Crystal	Space group	Case	Functional	Remark	Result
Ca₂SnO₄	Pbam, #55	(110) surface plane	band alignment in G0W0 (on r2SCAN's bands)	-	ionization energy (G0W0) 6.07 eV; electron affinity from one-shot GW 0.86 eV
La₄BiTe₃	I4/mmm, #139	-	r2SCAN+rVV10	-	formation energy -1.72 eV per atom
Tb₃Se₄	I-43d, #220	-	r2SCAN+rVV10	-	ρ_calc 8.09 g/cm^3; energy above the lowest-energy combination of other phases 84 meV/atom; DOS(EF) 0.65 per eV per atom
Li₂IrAl	F-43m, #216	(331) surface plane	r2SCAN	-	surface energy γ 1.26 J/m²
NaCaPt₂Ge	C2, #5	neutral calcium vacancy (V_Ca), Ca-rich	r2SCAN	-	formation enthalpy 3.26 eV
anti-bixbyite Mg₃N₂	-	chromium atom occupying a magnesium lattice site (Cr_Mg)	the study of a defect in HSE06 (with r2SCAN's lattice and size correction)	-	donor level below the CBM (HSE06) 0.71 eV; HSE06 energy separation between the deepest defect level and the nearest band edge 1.35 eV
MgAgAs-type LuPtSb	-	(110) surface plane	r2SCAN+rVV10	-	surface energy γ 1.53 J/m²
TiZn₂Al	P4/mmm, #123	-	RPA on RPBE's orbitals, for r2SCAN's lowest face	-	surface formation energy calculated within the random-phase approximation (RPA) 1.89 J/m²
α-Mg₂GeO₄	-	sodium atom occupying a magnesium lattice site (Na_Mg)	the study of a defect (r2SCAN, against HSE06's band edges, with one trapped carrier's self-interaction removed)	-	defect formation energy at mid-gap under the most favorable growth conditions 0.86 eV
scheelite-type LiGdMo₂O₈	I-4, #82	ion: H, by: interstitial, directions: 3	r2SCAN (on a learned potential's structures, which DFT didn't relax again where its forces were small, with any size correction from that potential's own relaxations)	here with no correction for the supercell's size	3D migration barrier of interstitial H 0.934 eV
Pb₁₆RhTi₁₅O₄₈	I4mm, #107	-	r2SCAN	-	ρ_calc 7.84 g/cm^3; energy above the lowest-energy combination of other phases 15 meV/atom; E_coh per atom 5.65 eV per atom
Sc₁₀Sn₃Sb₃	P-62m, #189	-	r2SCAN+rVV10	-	ρ_calc 5.32 g/cm^3; energy above the lowest-energy combination of other phases 0 meV/atom; E_coh per atom 4.70 eV per atom; DOS(EF) 0.72 per eV per atom